DFT results

crystal  symmetry  case  functional  remark  result
Fe7Al4Ge6  Im-3m  Cu substituting for Fe (6-fold site), 1 in 14  r2SCAN  doubtful  density of states within about 0.4 eV of the Fermi energy 0.439 states/eV per atom; spin polarisation near the Fermi level -28.17 %; M_tot per cell 18.77 μB; highest spin moment of any atom 1.952 μB
WTi3C4  I4/mmm  -  PBEsol  -  density of states within about 0.4 eV of the Fermi energy 0.293 states/eV per atom
C14 Laves phase ScTc₂  P6₃/mmc, no. 194  V(Sc)×, 36-atom cell  r2SCAN+SOC  -  density of states within about 0.4 eV of the Fermi energy 0.839 states/eV per atom
CN₃Nb₈  P3̄m1, no. 164  -  PBEsol  -  density of states within about 0.4 eV of the Fermi energy 0.414 states/eV per atom
Pd₈SbZn₂  C2/m, no. 12  -  optPBE-vdW  -  density of states within about 0.4 eV of the Fermi energy 0.471 states/eV per atom
Co₃Cr  Pm3̄m, no. 221  Nb(Cr), 1 in 8  PBEsol  doubtful  density of states within about 0.4 eV of the Fermi energy 1.247 states/eV per atom; M_tot per cell 2.033 μB; highest spin moment of any atom 1.035 μB
Ir₂NiSc₃  P3̄m1, no. 164  Ru(Ir) (site 2 of 3), 1 in 12  r2SCAN+rVV10  -  density of states within about 0.4 eV of the Fermi energy 0.449 states/eV per atom
Hf2TaS5Te  P3m1  Se substituting for S (site 4 of 5), 1 in 20  rVV10  -  density of states within about 0.4 eV of the Fermi energy 0.362 states/eV per atom
Ag₂Al₉Ti  P4/mmm, no. 123  -  PBEsol  -  density of states within about 0.4 eV of the Fermi energy 0.417 states/eV per atom
AsIr₄La₂P₃  P4̄m2, no. 115  -  r2SCAN  -  density of states within about 0.4 eV of the Fermi energy 0.433 states/eV per atom
HfNTi₃  Pmn2₁, no. 31  Hfᵢ×, 30-atom cell  r2SCAN+SOC  -  density of states within about 0.4 eV of the Fermi energy 0.719 states/eV per atom
BNbNi  P6̄2m, no. 189  Fe(Ni), 1 in 9  r2SCAN+rVV10  -  density of states within about 0.4 eV of the Fermi energy 0.523 states/eV per atom; spin polarisation near the Fermi level 0.92 %; M_tot per cell 1.841 μB; highest spin moment of any atom 1.833 μB